First-principles data

According to HSE06, Ba4 S1 Sr2 Te5 (space group Cm) has a mixing energy relative to Ba2SrS3 and Ba2SrTe3 in the P-3m1 structure of 25.78 meV per atom.